DFT results

Compound, System, Method, Remark, Electric quadrupole interaction constant C_Q(⁶⁷Zn) [MHz]
amorphous-phase InGaZnO4, "Zn atom (bonded to 6 O; to 5 O without the defect; 3.98 Å from the defect) at interstitial H (charge -1; as H on metal; nearest metals Zn at 1.7 Å, Zn at 1.8 Å, In at 2.2 Å, Zn at 2.5 Å and In at 3.2 Å)", LAK on r2SCAN geometries, such values missed their lab check; a learned potential made the glass; usually not the lowest form at this charge, 9.6